DFT results

At the DFT (r2SCAN) level, Cd on Sn's site in rutile SnO2 (P42/mnm) (in its lowest form at each charge) (remark: not checked against measurements) shows a relaxation volume for q = -2, EF at the VBM of 11.0 Å³, an Ω_rel for q = -2 with EF at the conduction-band minimum of -6.2 Å³, a strain derivative of the defect formation energy, dE_f/dε, for biaxial tension in the (001) plane, q = -2, EF at the VBM of -164 meV/% and a dE^f/dε under [100] uniaxial tension, charge state -2, EF = EV of -33 meV/%. According to DFT (r2SCAN), the N_i defect in hafnon (HfSiO4) (in the lowest form on its migration path) (remark: not checked against measurements) has a relaxation volume for q = +3, EF at the VBM of 8.5 Å³ and an Ω_rel for q = +3 with EF at the conduction-band minimum of 20.5 Å³. At the hybrid DFT (HSE06) level, the (Sb_Si + N_i) complex in diamond cubic Si (in its lowest form at each charge) shows a relaxation volume for q = +1, EF at the VBM of 17.0 Å³, an Ω_rel for q = +1 with EF at the conduction-band minimum of 14.2 Å³, a min. slope of formation energy vs. (001) biaxial tensile strain across orientational variants of the defect, q = +1, EF = VBM of -213 meV/%, a biaxial strain coefficient of the defect formation energy ((001) plane, tensile positive), highest value over all orientations, charge state +1, Fermi energy at the valence-band edge of 33 meV/%, a strain derivative of the defect formation energy for uniaxial stress along [110] (tensile strain positive), charge state +1, EF at the VBM, minimum over defect orientations of -105 meV/% and a maximum strain derivative of the defect formation energy over orientations, uniaxial tension along [110], charge state +1, Fermi level at the VBM of 75 meV/%. According to DFT (r2SCAN), the (O_F + O_F) complex in CaF2 (Fm-3m) (in its lowest form at each charge) (remark: not checked against measurements) has a relaxation volume for q = +1, EF at the VBM of 7.3 Å³ and an Ω_rel for q = +1 with EF at the conduction-band minimum of 18.0 Å³. At the hybrid DFT (HSE06) level, the (Cl_O + Zr_Al) complex in corundum (Al2O3) (in its lowest form at each charge) (remark: not checked against measurements) shows a relaxation volume for q = +1, EF at the VBM of 22.3 Å³ and an Ω_rel for q = +1 with EF at the conduction-band minimum of 30.5 Å³. According to DFT (r2SCAN), the (Ca_Al + Ca_Al) complex in wurtzite AlN (P63mc) (in its lowest form at each charge) (remark: not checked against measurements) has a relaxation volume for q = -1, EF at the VBM of 24.5 Å³, an Ω_rel for q = -1 with EF at the conduction-band minimum of 17.8 Å³, a strain derivative of the defect formation energy, dE_f/dε, for biaxial tension in the (001) plane, q = -1, EF at the VBM of -707 meV/%, a strain derivative of the defect formation energy for uniaxial stress along [100] (tensile strain positive), charge state -1, EF at the VBM, minimum over defect orientations of -261 meV/% and a maximum strain derivative of the defect formation energy over orientations, uniaxial tension along [100], charge state -1, Fermi level at the VBM of -248 meV/%. According to hybrid DFT (HSE06), the (Li_Ga + Sn_Ga) complex in wurtzite GaN (in its lowest form at each charge) (remark: the spin is unsure; not checked against measurements) has a relaxation volume for q = +1, EF at the VBM of 9.4 Å³, an Ω_rel for q = +1 with EF at the conduction-band minimum of 15.5 Å³, a strain derivative of the defect formation energy, dE_f/dε, for biaxial tension in the (001) plane, q = +1, EF at the VBM of -208 meV/%, a strain derivative of the defect formation energy for uniaxial stress along [100] (tensile strain positive), charge state +1, EF at the VBM, minimum over defect orientations of -74 meV/% and a maximum strain derivative of the defect formation energy over orientations, uniaxial tension along [100], charge state +1, Fermi level at the VBM of -63 meV/%. At the DFT (r2SCAN) level, the (B_Si + C_N) complex in Si2N2O (Cmc21) (in its lowest form at each charge) (remark: not checked against measurements) shows a relaxation volume for q = -1, EF at the VBM of -1.0 Å³ and an Ω_rel for q = -1 with EF at the conduction-band minimum of -11.6 Å³.